Q: What does optB88-vdW give for Nb₅TaC₆ in P6̄m2, No. 187?
A: The density of states N(E) averaged over approximately E_F ± 0.4 eV is 0.744 states/eV per atom.

Task: estimate the LDA+SOC result for AlB₃P₄ in P6̄m2, No. 187.
Answer: calculated E_g 0.00 eV